Simulation summary

[HSE06 + SOC] GaAs/Ga0.5625Al0.4375As, coherently strained to (001)-oriented Ga0.5625Al0.4375As: conduction band offset of Ga0.5625Al0.4375As with respect to GaAs = 0.358 eV, valence band offset of GaAs with respect to Ga0.5625Al0.4375As = 0.262 eV, calculated E_g(GaAs) = 1.29 eV, calculated E_g(Ga0.5625Al0.4375As) = 1.91 eV
[HSE06 + SOC] AlSb/Zn0.8125Hg0.1875Te, coherently strained to (110)-oriented AlSb (remark: this method failed a lab check: barrier for electrons): conduction band offset of Zn0.8125Hg0.1875Te with respect to AlSb = -0.309 eV
[HSE06 + SOC] Ga0.125Al0.875Sb/Ga0.25Al0.75Sb, coherently strained to (110)-oriented GaSb: conduction band offset of Ga0.25Al0.75Sb with respect to Ga0.125Al0.875Sb = 0.0170 eV, valence band offset of Ga0.125Al0.875Sb with respect to Ga0.25Al0.75Sb = -0.0542 eV, calculated E_g(Ga0.125Al0.875Sb) = 1.38 eV, calculated E_g(Ga0.25Al0.75Sb) = 1.34 eV
[HSE06 + SOC] InP/In0.9375Al0.0625As0.25P0.75, coherently strained to (001)-oriented InP: conduction band offset of In0.9375Al0.0625As0.25P0.75 with respect to InP = -0.0308 eV, valence band offset of InP with respect to In0.9375Al0.0625As0.25P0.75 = -0.128 eV, calculated E_g(InP) = 1.38 eV, calculated E_g(In0.9375Al0.0625As0.25P0.75) = 1.23 eV
[HSE06 + SOC] AlSb0.1875As0.8125/In0.5625Al0.1875Ga0.25As, coherently strained to (001)-oriented InP: conduction band offset of In0.5625Al0.1875Ga0.25As with respect to AlSb0.1875As0.8125 = -0.503 eV, valence band offset of AlSb0.1875As0.8125 with respect to In0.5625Al0.1875Ga0.25As = -0.107 eV, calculated E_g(AlSb0.1875As0.8125) = 1.49 eV, calculated E_g(In0.5625Al0.1875Ga0.25As) = 0.882 eV
[HSE06 + SOC] Cd0.5625Hg0.4375Se/ZnTe, coherently strained to (001)-oriented GaSb: conduction band offset of ZnTe with respect to Cd0.5625Hg0.4375Se = 1.82 eV, valence band offset of Cd0.5625Hg0.4375Se with respect to ZnTe = -0.469 eV, calculated E_g(Cd0.5625Hg0.4375Se) = 0.608 eV, calculated E_g(ZnTe) = 1.96 eV
[a dielectric-dependent hybrid + SOC] SrZrO3/BaTiO3, coherently strained to (001)-oriented NdScO3 (remark: this method failed a lab check: barrier for electrons): conduction band offset of BaTiO3 with respect to SrZrO3 = -1.82 eV
[a dielectric-dependent hybrid + SOC] Pb0.5Sr0.5ZrO3/Sr0.5Ba0.5ZrO3, coherently strained to (001)-oriented PbZrO3 (remark: this method failed a lab check: barrier for electrons): conduction band offset of Sr0.5Ba0.5ZrO3 with respect to Pb0.5Sr0.5ZrO3 = -0.00930 eV
[HSE06 + SOC] Sn0.125Ge0.875/Si0.34375Ge0.5625Sn0.09375, coherently strained to (001)-oriented Ge0.9Sn0.1: conduction band offset of Si0.34375Ge0.5625Sn0.09375 with respect to Sn0.125Ge0.875 = 0.127 eV, valence band offset of Sn0.125Ge0.875 with respect to Si0.34375Ge0.5625Sn0.09375 = 0.234 eV, calculated E_g(Sn0.125Ge0.875) = 0.280 eV, calculated E_g(Si0.34375Ge0.5625Sn0.09375) = 0.641 eV
[HSE06 + SOC] GaAs/Ga0.25Al0.75As, coherently strained to (001)-oriented GaAs: conduction band offset of Ga0.25Al0.75As with respect to GaAs = 0.223 eV, valence band offset of GaAs with respect to Ga0.25Al0.75As = 0.434 eV, calculated E_g(GaAs) = 1.30 eV, calculated E_g(Ga0.25Al0.75As) = 1.96 eV
[a dielectric-dependent hybrid + SOC] PbSnO3/Sr0.5Pb0.5SnO3 on Ba0.5Ca0.5HfO3(001) (remark: this method failed a lab check: barrier for electrons): conduction band offset of Sr0.5Pb0.5SnO3 with respect to PbSnO3 = 0.0849 eV
[a dielectric-dependent hybrid + SOC] β-Ga2O3/β-AlGa0.5In0.5O3, coherently strained to (001)-oriented β-AlGa0.5In0.5O3: conduction band offset of β-AlGa0.5In0.5O3 with respect to β-Ga2O3 = 0.215 eV, calculated E_g(β-Ga2O3) = 4.89 eV, calculated E_g(β-AlGa0.5In0.5O3) = 5.13 eV
[HSE06 + SOC] Sn0.125Ge0.875/Ge0.4375Si0.5625, coherently strained to (001)-oriented Ge0.9Sn0.1: conduction band offset of Ge0.4375Si0.5625 with respect to Sn0.125Ge0.875 = -0.255 eV, valence band offset of Sn0.125Ge0.875 with respect to Ge0.4375Si0.5625 = 0.340 eV, calculated E_g(Sn0.125Ge0.875) = 0.280 eV, calculated E_g(Ge0.4375Si0.5625) = 0.366 eV
[a dielectric-dependent hybrid + SOC] LaInO3/BaZrO3, coherently strained to (001)-oriented LaInO3 (remark: this method failed a lab check: barrier for electrons): conduction band offset of BaZrO3 with respect to LaInO3 = -0.00355 eV
[HSE06 + SOC] GaAs/Al0.875Ga0.125As0.5625P0.4375, coherently strained to (001)-oriented GaAs: conduction band offset of Al0.875Ga0.125As0.5625P0.4375 with respect to GaAs = -0.0527 eV, valence band offset of GaAs with respect to Al0.875Ga0.125As0.5625P0.4375 = 0.650 eV, calculated E_g(GaAs) = 1.30 eV, calculated E_g(Al0.875Ga0.125As0.5625P0.4375) = 1.90 eV
[HSE06 + SOC] In0.5Ga0.5As0.125Sb0.875/InSb, coherently strained to (001)-oriented In0.5625Al0.4375Sb (remark: a layer has next to no gap): conduction band offset of InSb with respect to In0.5Ga0.5As0.125Sb0.875 = 0.195 eV, valence band offset of In0.5Ga0.5As0.125Sb0.875 with respect to InSb = -0.0782 eV, calculated E_g(In0.5Ga0.5As0.125Sb0.875) = -0.00297 eV, calculated E_g(InSb) = 0.114 eV
[HSE06 + SOC] GaAs/Al0.3125Ga0.6875As0.75P0.25, coherently strained to (110)-oriented GaAs: conduction band offset of Al0.3125Ga0.6875As0.75P0.25 with respect to GaAs = 0.308 eV, valence band offset of GaAs with respect to Al0.3125Ga0.6875As0.75P0.25 = 0.264 eV, calculated E_g(GaAs) = 1.30 eV, calculated E_g(Al0.3125Ga0.6875As0.75P0.25) = 1.88 eV
[HSE06 + SOC] Zn0.125Cd0.375Mg0.5Te/Al0.1875In0.8125Sb, coherently strained to (110)-oriented Cd0.3125Mg0.6875Te (remark: this method failed a lab check: barrier for electrons): conduction band offset of Al0.1875In0.8125Sb with respect to Zn0.125Cd0.375Mg0.5Te = -0.650 eV
[HSE06 + SOC] GaAs/Al0.625Ga0.375As0.375P0.625, coherently strained to (001)-oriented GaAs: conduction band offset of Al0.625Ga0.375As0.375P0.625 with respect to GaAs = 0.0144 eV, valence band offset of GaAs with respect to Al0.625Ga0.375As0.375P0.625 = 0.545 eV, calculated E_g(GaAs) = 1.30 eV, calculated E_g(Al0.625Ga0.375As0.375P0.625) = 1.86 eV
[HSE06 + SOC] GaAs/In0.125Al0.375Ga0.5As0.4375P0.5625, coherently strained to (001)-oriented GaAs: conduction band offset of In0.125Al0.375Ga0.5As0.4375P0.5625 with respect to GaAs = 0.195 eV, valence band offset of GaAs with respect to In0.125Al0.375Ga0.5As0.4375P0.5625 = 0.418 eV, calculated E_g(GaAs) = 1.30 eV, calculated E_g(In0.125Al0.375Ga0.5As0.4375P0.5625) = 1.92 eV
[HSE06 + SOC] Zn0.8125Mg0.1875O/ZnO, coherently strained to (0001)-oriented GaN: conduction band offset of ZnO with respect to Zn0.8125Mg0.1875O = -0.246 eV, calculated E_g(Zn0.8125Mg0.1875O) = 2.84 eV, calculated E_g(ZnO) = 2.46 eV
[a dielectric-dependent hybrid + SOC] Ag0.5K0.5SbO3/KTaO3, coherently strained to (001)-oriented NaTaO3 (remark: this method failed a lab check: barrier for electrons): conduction band offset of KTaO3 with respect to Ag0.5K0.5SbO3 = 1.93 eV
[HSE06 + SOC] Si/Si0.03125Ge0.96875 on Si0.6875Ge0.3125(001): conduction band offset of Si0.03125Ge0.96875 with respect to Si = 0.570 eV, valence band offset of Si with respect to Si0.03125Ge0.96875 = -0.853 eV, calculated E_g(Si) = 0.918 eV, calculated E_g(Si0.03125Ge0.96875) = 0.635 eV
[HSE06 + SOC] In0.8125Ga0.1875As0.1875Sb0.8125/In0.25Al0.375Ga0.375Sb, coherently strained to (110)-oriented In0.625Al0.375Sb (remark: a layer has next to no gap): conduction band offset of In0.25Al0.375Ga0.375Sb with respect to In0.8125Ga0.1875As0.1875Sb0.8125 = 0.440 eV, valence band offset of In0.8125Ga0.1875As0.1875Sb0.8125 with respect to In0.25Al0.375Ga0.375Sb = 0.0131 eV, calculated E_g(In0.8125Ga0.1875As0.1875Sb0.8125) = -0.00415 eV, calculated E_g(In0.25Al0.375Ga0.375Sb) = 0.449 eV
[HSE06 + SOC] In0.5Al0.5As0.375P0.625/Ga0.125Al0.875As, coherently strained to (001)-oriented GaAs: conduction band offset of Ga0.125Al0.875As with respect to In0.5Al0.5As0.375P0.625 = -0.0484 eV, valence band offset of In0.5Al0.5As0.375P0.625 with respect to Ga0.125Al0.875As = 0.0157 eV, calculated E_g(In0.5Al0.5As0.375P0.625) = 2.00 eV, calculated E_g(Ga0.125Al0.875As) = 1.96 eV
[HSE06 + SOC] Ga0.125Al0.875As/GaAs, coherently strained to (001)-oriented GaAs: conduction band offset of GaAs with respect to Ga0.125Al0.875As = -0.152 eV, valence band offset of Ga0.125Al0.875As with respect to GaAs = -0.509 eV, calculated E_g(Ga0.125Al0.875As) = 1.96 eV, calculated E_g(GaAs) = 1.30 eV
[HSE06 + SOC] Ga0.625Al0.375N/Ga0.375Al0.625N, coherently strained to (0001)-oriented GaN: conduction band offset of Ga0.375Al0.625N with respect to Ga0.625Al0.375N = 0.309 eV, calculated E_g(Ga0.625Al0.375N) = 3.88 eV, calculated E_g(Ga0.375Al0.625N) = 4.31 eV
[a dielectric-dependent hybrid + SOC] SrHf0.5Sn0.5O3/CaZrO3 on SrZr0.25Sn0.75O3(001) (remark: this method failed a lab check: barrier for electrons): conduction band offset of CaZrO3 with respect to SrHf0.5Sn0.5O3 = -0.453 eV
[a dielectric-dependent hybrid + SOC] LaScO3/BaSn0.5Zr0.5O3, coherently strained to (001)-oriented LaScO3 (remark: this method failed a lab check: barrier for electrons): conduction band offset of BaSn0.5Zr0.5O3 with respect to LaScO3 = 0.0470 eV
[HSE06 + SOC] In0.6875Al0.3125As/In0.6875Ga0.3125As on In0.6875Ga0.3125As(001): conduction band offset of In0.6875Ga0.3125As with respect to In0.6875Al0.3125As = -0.377 eV, valence band offset of In0.6875Al0.3125As with respect to In0.6875Ga0.3125As = -0.148 eV, calculated E_g(In0.6875Al0.3125As) = 0.982 eV, calculated E_g(In0.6875Ga0.3125As) = 0.457 eV
[HSE06 + SOC] Ge/Si0.03125Ge0.84375Sn0.125, coherently strained to (001)-oriented Si0.03125Ge0.96875: conduction band offset of Si0.03125Ge0.84375Sn0.125 with respect to Ge = -0.0534 eV, valence band offset of Ge with respect to Si0.03125Ge0.84375Sn0.125 = -0.230 eV, calculated E_g(Ge) = 0.714 eV, calculated E_g(Si0.03125Ge0.84375Sn0.125) = 0.431 eV
[HSE06 + SOC] AlSb/Al0.375In0.625As, coherently strained to (110)-oriented GaAs0.25Sb0.75: conduction band offset of Al0.375In0.625As with respect to AlSb = -0.636 eV, valence band offset of AlSb with respect to Al0.375In0.625As = 0.571 eV, calculated E_g(AlSb) = 1.04 eV, calculated E_g(Al0.375In0.625As) = 0.971 eV